Calculated properties

Crystal	Symmetry	Method	Result
Tl3PaSn2S6	No. 12	r2SCAN+rVV10	electron density-of-states effective mass 8.0 m0; conduction band effective density of states Nc at 300 K 5.6e+20 per cm³; CB1–CB2 separation 0.07 eV; hole effective mass 0.76 m0; mh* (DOS) 2.5 m0; 300 K effective density of valence-band states NV 9.8e+19 per cm³
RbKCuAs	No. 11	r2SCAN+rVV10	electron density-of-states effective mass 0.49 m0; conduction band effective density of states Nc at 300 K 8.6e+18 per cm³; CB1–CB2 separation 0.23 eV; hole effective mass 4.4 m0; mh* (DOS) 5.7 m0; 300 K effective density of valence-band states NV 3.4e+20 per cm³
Rb2Ni3Se4	No. 70	r²SCAN	electron density-of-states effective mass 3.7 m0; conduction band effective density of states Nc at 300 K 1.8e+20 per cm³; CB1–CB2 separation 0.11 eV; hole effective mass 1.6 m0; mh* (DOS) 4.2 m0; 300 K effective density of valence-band states NV 2.2e+20 per cm³
MgBeGeO4	I-4	r²SCAN	electron density-of-states effective mass 0.42 m0; conduction band effective density of states Nc at 300 K 6.9e+18 per cm³; CB1–CB2 separation 3.23 eV; hole effective mass 4.7 m0; mh* (DOS) 18 m0; 300 K effective density of valence-band states NV 1.9e+21 per cm³
NiHfBr6	No. 163	r2SCAN+U+rVV10	electron density-of-states effective mass 24 m0; conduction band effective density of states Nc at 300 K 2.9e+21 per cm³; energy difference from the first conduction band to the next with the same spin 0.00 eV; hole effective mass 3.1 m0; mh* (DOS) 10 m0; 300 K effective density of valence-band states NV 8.3e+20 per cm³
CsRb2AgF4	No. 63	r²SCAN	electron density-of-states effective mass 0.61 m0; conduction band effective density of states Nc at 300 K 1.2e+19 per cm³; CB1–CB2 separation 0.33 eV; hole effective mass 4.8 m0; mh* (DOS) 14 m0; 300 K effective density of valence-band states NV 1.3e+21 per cm³
SrAgAlF6	No. 163	r²SCAN	electron density-of-states effective mass 0.62 m0; conduction band effective density of states Nc at 300 K 1.2e+19 per cm³; CB1–CB2 separation 1.74 eV; hole effective mass 10 m0; mh* (DOS) 27 m0; 300 K effective density of valence-band states NV 3.5e+21 per cm³
NaH2F3	No. 62	r²SCAN	electron density-of-states effective mass 0.62 m0; conduction band effective density of states Nc at 300 K 1.2e+19 per cm³; CB1–CB2 separation 1.32 eV; hole effective mass 11 m0; mh* (DOS) 17 m0; 300 K effective density of valence-band states NV 1.7e+21 per cm³
Li3Cu2FeO6	C2/m	r2SCAN+U	electron density-of-states effective mass 7.4 m0; conduction band effective density of states Nc at 300 K 5.1e+20 per cm³; energy difference from the first conduction band to the next with the same spin 0.03 eV; hole effective mass 2.3 m0; mh* (DOS) 4.7 m0; 300 K effective density of valence-band states NV 2.6e+20 per cm³
InSb2O4Br	No. 123	r²SCAN	electron density-of-states effective mass 0.27 m0; conduction band effective density of states Nc at 300 K 3.6e+18 per cm³; CB1–CB2 separation 1.51 eV; hole effective mass 0.83 m0; mh* (DOS) 1.4 m0; 300 K effective density of valence-band states NV 4.1e+19 per cm³
Ba4TiP4	No. 218	r2SCAN+rVV10	electron density-of-states effective mass 1.8 m0; conduction band effective density of states Nc at 300 K 6.2e+19 per cm³; CB1–CB2 separation 0.00 eV; hole effective mass 1.5 m0; mh* (DOS) 3.5 m0; 300 K effective density of valence-band states NV 1.6e+20 per cm³
Rb2BiPaO6	No. 225	r²SCAN	electron density-of-states effective mass 1.2 m0; conduction band effective density of states Nc at 300 K 3.1e+19 per cm³; CB1–CB2 separation 1.72 eV; hole effective mass 3.5 m0; mh* (DOS) 17 m0; 300 K effective density of valence-band states NV 1.8e+21 per cm³
Fe15Ge8O36	No. 2	r2SCAN+U	electron density-of-states effective mass 15 m0; conduction band effective density of states Nc at 300 K 1.4e+21 per cm³; energy difference from the first conduction band to the next with the same spin 0.02 eV; mh* (DOS) 10 m0; 300 K effective density of valence-band states NV 8.5e+20 per cm³; E(VB) − E(VB−1) in the spin channel of the valence-band maximum 0.09 eV
FrY(SeO4)2	No. 147	r²SCAN	electron density-of-states effective mass 0.59 m0; conduction band effective density of states Nc at 300 K 1.2e+19 per cm³; CB1–CB2 separation 1.10 eV; hole effective mass 11 m0; mh* (DOS) 17 m0; 300 K effective density of valence-band states NV 1.8e+21 per cm³
La6IrCl11	C2/m	r2SCAN+rVV10	electron density-of-states effective mass 7.5 m0; conduction band effective density of states Nc at 300 K 5.2e+20 per cm³; CB1–CB2 separation 0.20 eV; hole effective mass 5.0 m0; mh* (DOS) 6.3 m0; 300 K effective density of valence-band states NV 4e+20 per cm³
BaAg2SiTe2Se2	No. 5	r2SCAN+rVV10	electron density-of-states effective mass 0.43 m0; conduction band effective density of states Nc at 300 K 7.1e+18 per cm³; CB1–CB2 separation 1.58 eV; hole effective mass 0.36 m0; mh* (DOS) 0.38 m0; 300 K effective density of valence-band states NV 5.8e+18 per cm³